Calculated properties

Crystal & Symmetry & System & Method & Volume [Å³ per atom] \\
\hline
IrRh$_6$In & P4/mmm & +3% uniaxial strain parallel to [001] & r2SCAN & 14.7 \\
La2NiIn4Ge2 & I4/mmm & - & PBEsol & 23.0 \\
Ba$_2$GeSe$_2$S$_2$ & P2$_1$/m & - & SevenNet-l3i5 (machine-learned potential) & 30.3 \\
FeCo$_2$Pd$_5$ & Cmmm & - & SevenNet-0 (machine-learned potential) & 14.2 \\